Simulation summary

With r2SCAN ΔSCF on r2SCAN+rVV10 geometries, we obtain for a C atom (in C5H13OSi; bonded to H, O and 2 C) of the adsorbed product of the step O-SiMe2(NMe2)* + iPrOH → O-SiMe2(OiPr)* + HNMe2 (earlier: SiMe2(NMe2)2 binds at O-H and loses NMe2 as HNMe2) on OH-terminated α-cristobalite SiO2(101) bearing 4.9 single Si–OH groups per square nanometer (adsorbate coverage of 0.61 per nm²) (remark: its lab check passed, but had no case like this; the product may have lower forms) a C 1s binding energy (referenced to the vacuum level of the adsorbate-free surface, calibrated to one measured line) of 292.61 eV.
Calculations on a C atom (in C4F4; bonded to 2 F and C, and to O of the surface) of reacted hexafluorobutadiene (split into C4F4 (on O and Zr) and 2 × F (on Zr)) on bare monoclinic-phase ZrO2 (-111) substrate (adsorbate coverage of 0.75 per nm²) with HSE06 ΔSCF on r2SCAN+rVV10 geometries (remark: its lab check passed, but had no case like this; other products may be lower) yield a C 1s binding energy (referenced to the vacuum level of the adsorbate-free surface, calibrated to one measured line) of 296.40 eV.
With PBEsol ΔSCF on r2SCAN+rVV10 geometries, we obtain for a C atom (bonded to 2 H, O and C) of intact adsorbed SiMe3(OEt) on non-crystalline HfO2 carrying 6.7 OH per nm² of surface (adsorbate coverage of 0.84 per nm²) (remark: its lab check passed, but had no case like this; one small patch, and a learned potential made the glass) a C 1s binding energy (referenced to the vacuum level of the adsorbate-free surface, calibrated to one measured line) of 291.00 eV.
With HSE06 ΔSCF on r2SCAN+rVV10 geometries, we obtain for a C atom (in C9H24HfN3; bonded to 2 H, N and C; one of 3 alike) of the adsorbed product of the step Si-H* + Hf(NEtMe)4 → Si-Hf(NEtMe)3* + HNEtMe on Si(100)-(2×1), with one H on each dimer atom (coverage 0.85 per nm²) (remark: its lab check passed, but had no case like this; the product may have lower forms) a C 1s binding energy (referenced to the vacuum level of the adsorbate-free surface, calibrated to one measured line) of 290.81 eV.
With HSE06 ΔSCF on r2SCAN+rVV10 geometries, we obtain for a C atom (bonded to 3 H and C; 2.9 Å above the adsorbate-free surface's top heavy atom) of intact adsorbed AlEt3 on clean α-Al2O3(0001) slab (adsorbate coverage of 0.73 per nm²) (remark: its lab check passed, but had no case like this; at best metastable, as a reacted form is lower) a C 1s binding energy (referenced to the vacuum level of the adsorbate-free surface, calibrated to one measured line) of 289.70 eV.
With PBEsol ΔSCF on r2SCAN+rVV10 geometries, we obtain for a C atom (bonded to 3 H and C; C-C 1.52 Å) of gaseous N,N'-di-tert-butylacetamidine (HtBu-amd) (free gas-phase molecule) an EB(C 1s) (E_vac = 0, calibrated to one experimental line) of 290.60 eV and an EB(C 1s) − EB(C 1s of C bonded to 4 H in gas-phase CH4) of -0.24 eV.
Calculations on a C atom (bonded to 3 H and Si; one of 2 alike) of intact adsorbed SiMe2(NMe2)2 on bare C54-phase TiSi2(001) (adsorbate coverage of 0.64 per nm²) with PBEsol ΔSCF on r2SCAN+rVV10 geometries (remark: its lab check passed, but had no case like this; the thin slab distorts; the surface is metastable, as it has a lower form; the hole is probably overscreened in this small cell) yield a BE(C 1s) relative to the Fermi edge with single-line experimental calibration of 285.09 eV.
With r2SCAN ΔSCF on r2SCAN+rVV10 geometries, we obtain for a C atom (in C2H11AlHfN3; bonded to 3 H and Al; C-Al 2.00 Å) of the adsorbed product of the step Hf-N-H* + AlMe3 → Hf-N-AlMe2* + CH4 (earlier: HfCl4 binds at N-H and loses Cl as HCl, then NH3 replaces the grafted group's Cl with NH2, releasing HCl (three times)) on Si3N4(0001) (β phase, NH2: 6.0 nm⁻², NH: 6.0 nm⁻²) (adsorbate coverage of 0.67 per nm²) (remark: its lab check passed, but had no case like this; the product may have lower forms) a C 1s binding energy (referenced to the vacuum level of the adsorbate-free surface, calibrated to one measured line) of 287.06 eV.